formula	case	theory	remark	result
amorphous InGaZnO4 of low density (4.75 g/cm³)	O atom (bonded to 4 Zn; 3.68 Å from the defect) at an O vacancy holding two H (charge 0; as two H on metals; the missing O was bonded to 1 In and 3 Zn; nearest metals Zn at 1.8 Å, In at 1.9 Å, Zn at 2.0 Å, Zn at 3.2 Å and Zn at 3.2 Å)	LAK on r2SCAN geometries	such values missed their lab check; a learned potential made the glass; includes a lasting rearrangement of the glass	C_Q(¹⁷O) -2.44 MHz
amorphous oxide with a metal composition of In:Ga:Zn = 2:3:1	O atom (bonded to 3 In and 1 Zn; 3.00 Å from the defect) at interstitial H (charge +1; as a hydroxyl; nearest metals Ga at 2.6 Å, Zn at 2.6 Å, In at 2.7 Å, In at 2.7 Å and In at 2.7 Å)	HSE06 on r2SCAN geometries	such values missed their lab check; a learned potential made the glass; the structure isn't a minimum in HSE06; includes a lasting rearrangement of the glass	C_Q(¹⁷O) -2.17 MHz
amorphous ternary oxide containing indium and gallium in a mole ratio of 1 to 1	O atom (bonded to 2 In and 1 Ga; 1.54 Å from the defect) at interstitial H (charge -1; as a hydroxyl; nearest metals Ga at 2.4 Å, Ga at 2.6 Å, Ga at 2.6 Å, In at 2.7 Å and In at 3.4 Å)	LAK on r2SCAN geometries	such values missed their lab check; a learned potential made the glass; metals trap two of the electrons, and in HSE06 such forms are almost never as stable as charge +1	C_Q(¹⁷O) 3.15 MHz
non-crystalline Ga2O3	O atom (bonded to 3 Ga; 3.64 Å from the defect) (the lower in coupling of 2 such) at an O vacancy holding two H (charge +2; as one H on metal and a hydroxyl; the missing O was bonded to 3 Ga; nearest metals Ga at 1.9 Å, Ga at 2.3 Å, Ga at 2.5 Å, Ga at 2.7 Å and Ga at 2.9 Å)	r2SCAN meta-GGA	such values missed their lab check; a learned potential made the glass	C_Q(¹⁷O) 4.80 MHz; electric field gradient asymmetry parameter 0.47